First-principles data

Q: What does DFT-r2SCAN give for the Br(Te) defect (site 3 of 3) in a sheet of HfZr₂Se₃Te₃ (sublattice concentration 1/9) (remark: doubtful)?
A: The DOS within ~0.4 eV of E_F is 0.249 states/eV per atom.

Q: What does MGGAC give for the (11-20) surface of Fe in P6/mmm (5.7 Å film)?
A: The DOS within ~0.2 eV of E_F is 0.844 states/eV per atom, the spin polarization around the Fermi energy is -71.06 % and the maximum atom-resolved spin moment is 2.867 Bohr magnetons.